an extra Ni atom in amorphous ZrSiO4, charge +2, Fermi level at mid-gap, mean over cells' lowest sites by r2SCAN+rVV10 on r2SCAN geometries (remark: not checked against measurements; a learned potential made the glass) → heat of solution relative to bulk Ni 0.22 eV, solution energy with a gas-phase Ni atom as reference -4.63 eV
Si2 Ti1 (Cmcm, no. 63), Cd dopant on a Ti site (CdTi), rich limits from the elemental reference phases or the onset of spontaneous vacancy formation, neglecting secondary compound phases by optB86b-vdW on r2SCAN geometries (remark: not checked against measurements) → Cd impurity formation energy in the Ti-rich limit, referenced to bulk Cd 5.09 eV, Cd impurity formation energy in the Si-rich limit, referenced to bulk Cd 3.40 eV
Al1 Os1 (Pm-3m, no. 221), Zn dopant on an Al site (ZnAl) by PBEsol on r2SCAN geometries (remark: not checked against measurements) → defect formation energy of dissolved Zn, chemical potentials fixed by bulk Zn and bulk Al 1.67 eV
an extra Na atom in amorphous GeSe, charge +1, Fermi level at mid-gap, mean over cells' lowest sites by r2SCAN+rVV10 on r2SCAN geometries (remark: not checked against measurements; a learned potential made the glass) → heat of solution relative to bulk Na -1.88 eV, solution energy with a gas-phase Na atom as reference -3.01 eV
Nb2N (P-31m), Li on Nb's site by RPBE on r2SCAN geometries (remark: not checked against measurements) → defect formation energy of dissolved Li, chemical potentials fixed by bulk Li and bulk Nb 1.07 eV
Al2 Pt1 (Fm-3m, no. 225), W dopant on a Pt site (WPt), rich limits from the elemental reference phases or the onset of spontaneous vacancy formation, neglecting secondary compound phases by r²SCAN (remark: not checked against measurements) → W impurity formation energy in the Pt-rich limit, referenced to bulk W 5.30 eV, W impurity formation energy in the Al-rich limit, referenced to bulk W 2.40 eV
C1 Ta2 (P-3m1, no. 164), Cr dopant on a Ta site (CrTa), rich limits from the elemental reference phases or the onset of spontaneous vacancy formation, neglecting secondary compound phases by PBEsol on r2SCAN geometries (remark: not checked against measurements) → Cr impurity formation energy in the Ta-rich limit, referenced to bulk Cr 1.45 eV, Cr impurity formation energy in the C-rich limit, referenced to bulk Cr 0.45 eV
amorphous GeSe2 network, one Ne atom, deepest energy well in a single cell, centered 3.64 Å from the closest atom of the undisturbed matrix, with a closest contact of 3.65 Å between Ne and Se by PBE0-D3(BJ) on r2SCAN+rVV10 geometries (remark: not checked against measurements; a learned potential made the glass) → insertion energy (from the gas phase, negative when bound) -0.08 eV
Al1 C1 Ti2 (P63/mmc, no. 194), Ga dopant on an Al site (GaAl) by RPBE on r2SCAN geometries (remark: not checked against measurements) → defect formation energy of dissolved Ga, chemical potentials fixed by bulk Ga and bulk Al -0.17 eV
Mo1 P1 (P-6m2, no. 187), Sn interstitial (Sn_i) by optB86b-vdW on r2SCAN geometries (remark: not checked against measurements; it pushes an atom of P off its site) → dissolution energy of Sn, referenced to bulk Sn 7.42 eV
B2 Zr1 (P6/mmm, no. 191), Rh interstitial (Rh_i) by r²SCAN (remark: not checked against measurements; may not be converged with the cell's size; it pushes an atom of B off its site) → dissolution energy of Rh, referenced to bulk Rh 7.34 eV
RhSi (Pnma), Zn on Rh's site, rich limits set by the pure elements or spontaneous vacancies, ignoring other compounds by r²SCAN (remark: not checked against measurements) → Zn impurity formation energy in the Rh-rich limit, referenced to bulk Zn 2.06 eV, Zn impurity formation energy in the Si-rich limit, referenced to bulk Zn 0.37 eV